Calculated properties

With r2SCAN meta-GGA, we obtain for MgRh5Ga4 (P4/mmm, No. 123) an absorption cross section per unit volume of a small sphere in water from 400 to 700 nm of 15 μm²/μm³ and an absorption cross section per unit volume of a small sphere in water from 700 to 1350 nm of 6.2 μm²/μm³.

With r²SCAN+rVV10, we obtain for C16H40Br6Mg4O5 (I-4, No. 82) a 1s-projected electron count per H site in the occupied bands of 0.7, a barycentre of the filled part of the H 1s band referenced to the valence band edge Ev of -4.38 eV, a 2p-projected electron count per C site in the occupied bands of 3.1, a barycentre of the filled part of the C 2p band referenced to the valence band edge Ev of -4.21 eV, a 2p-projected electron count per O site in the occupied bands of 4.8 and a barycentre of the filled part of the O 2p band referenced to the valence band edge Ev of -3.23 eV.

With r2SCAN meta-GGA, we obtain for ScNbRh2Bi2 (Pmn2_1, No. 31) a Nb–Rh nearest-neighbor distance of 2.54 angstrom, a Rh–Bi nearest-neighbor distance of 2.69 angstrom and a Sc–Rh nearest-neighbor distance of 2.77 angstrom.

With r2SCAN meta-GGA, we obtain for HfTi2B6 (P6/mmm) an average net Bader charge per Hf atom of 1.69 e, an average net Bader charge per Ti atom of 1.53 e and an average net Bader charge per B atom of -0.79 e.

Calculations on CaRuAl4 (Pmma, No. 51) with r2SCAN meta-GGA yield an EFG tensor eigenvalue Vzz for Ca of -2.26 ×10²¹ V/m², a η of the EFG at Ca of 0.98, a magnitude of the Ca quadrupole coupling constant of 2.23 MHz and a highest Ca NQR frequency of 0.428 MHz.

With r2SCAN meta-GGA, we obtain for V4Mo3Sn (P4/mmm) a G of 83.9 GPa, an E of 222 GPa, a ν of 0.33, a ρ of 8.46 g/cm^3, a bulk modulus B of 212 GPa and a universal anisotropy index A^U of 0.10.

Calculations on LaPt2GeSb (P21/m) with r2SCAN meta-GGA yield a lanthanum 5d density of states at the Fermi energy per eV per lanthanum atom of 0.45, a lanthanum 4f density of states at the Fermi energy per eV per lanthanum atom of 0.10, a platinum 5d density of states at the Fermi energy per eV per platinum atom of 0.25, a germanium 4s density of states at the Fermi energy per eV per germanium atom of 0.082, a germanium 4p density of states at the Fermi energy per eV per germanium atom of 0.22 and an antimony 5s density of states at the Fermi energy per eV per antimony atom of 0.029.

Calculations on Ag2Sc2HfS6 (P-31m, No. 162) with r2SCAN meta-GGA yield a cell volume per atom of 20 Å^3/atom.

With r2SCAN meta-GGA, we obtain for KCu2H3 (Cmcm, No. 63) an energy spacing of the two uppermost valence bands of 0.00 eV.

Calculations on PdSO4 (Cc) with r²SCAN+rVV10 yield an average net Bader charge per Pd atom of 1.09 e, an average net Bader charge per S atom of 4.05 e and an average net Bader charge per O atom of -1.29 e.

Calculations on Ca2Ir4Ge3Sb (P-4m2, No. 115) with r2SCAN meta-GGA yield a N(EF) with SOC of 0.46 per eV per atom.

With r2SCAN meta-GGA, we obtain for CaScPd (P4/nmm) an unscreened Drude plasma frequency ħω_p of 3.22 eV, a minimum unscreened ħω_p over polarizations of 2.71 eV, an energy of the lowest-lying plasmon of 10.47 eV, a plasmonic FOM (−Re ε/Im ε) at 633 nm of 0.56, a solar energy absorption of an opaque layer of 46 % and a visible transmittance T_vis at a film thickness of 10 nm of 44 %.

Calculations on TaNbMoFe (F-43m) with r2SCAN meta-GGA yield a maximum sphere-projected spin moment of 1.62 μ_B.

Calculations on Ta4VFe3 (Pmmm, No. 47) with r2SCAN meta-GGA yield an average atomic basin volume of tantalum from Bader analysis of 15.6 Å3, an average atomic basin volume of vanadium from Bader analysis of 11.7 Å3 and an average atomic basin volume of iron from Bader analysis of 14.2 Å3.

With r²SCAN+U shifted to the HSE06 gap, we obtain for Mg30ZnMnO32 (P4/mmm, No. 123) a direct absorption onset at α = 1 μm⁻¹ of 6.24 eV, a calculated absorption onset relative to the band gap of 1.89 eV, a direct absorption onset at α = 10 μm⁻¹ of 6.74 eV, a direct optical absorption coefficient α at λ = 589 nm of 0.00 per μm and a maximum theoretical PV efficiency for a 0.5-micrometer-thick absorber (direct absorption only) of 0.0 %.

With r2SCAN meta-GGA, we obtain for Ni2Cu3Ga (Cmcm, No. 63) an intraband plasma frequency of 5.20 eV, an rms band velocity at the Fermi level of 5.37 ×10⁵ m/s, a product of resistivity and mean free path of 10.4 ×10⁻¹⁶ Ω m², a lowest free-carrier plasma energy of 4.86 eV, a largest intraband plasma frequency of 5.66 eV and a ρλ product along the best axis of 9.48 ×10⁻¹⁶ Ω m².